PBEsol gives Fe2PdPt5 (space group I4/mmm, no. 139) (remark: not the ground state) a magnetic moment per atom of 1.07 μB/atom.
HSE06 predicts that a (11-20)-oriented Ba2PtAl surface (space group R3m, no. 160) (slab thickness = 4.4 Å) has a calculated Eg of 0.00 eV.